DFT results

Compound; System; Functional; Remark; Result
Si(100)-(2×1), with one Cl on each dimer atom; etch step (*Si)2(*SiCl)SiCl + HCl(g) → (*Si)2SiCl2 + *SiHCl (HCl breaking the Si-Si dimer bond), 1.18 nm² cell; transition-state theory on rev-vdW-DF2//r²SCAN+rVV10; "r2SCAN+rVV10 missed its lab check on barriers; a lower path may exist"; "log10 of the reaction rate per free site (s⁻¹) from the gas at 1 Torr and 25 °C -21.5; log10 of the reaction rate per free site (s⁻¹) from the gas at 1 Torr and 250 °C -11.2; log10 of the reaction rate per free site (s⁻¹) from the gas at 1 Torr and 600 °C -5.5; lg(k/s⁻¹) at 25 °C, reactant already adsorbed -15.1"
α-cristobalite SiO2(101) surface with 4.9 single silanols/nm²; "etch step (*O)2SnF2 + HF(g) → (*O)SnF3···*OH (HF adding across the Sn-O back bond; once the site has reacted with 1 HF; Sn in place of the reacting Si atom; the site also has a dative bond to *OH), simulation box with 1.63 nm² in-plane area"; transition-state theory on RPBE//r²SCAN+rVV10; r2SCAN+rVV10 missed its lab check on barriers; "log10 of the reaction rate per free site in s⁻¹ from the gas phase at 1 Torr and 250 °C 1.7; log10 of the reaction rate per free site in s⁻¹ from the gas phase at 1 Torr and 600 °C 2.0; log10 of the rate constant in s⁻¹ for passage from the adsorbed state through the TS at 25 °C 8.8"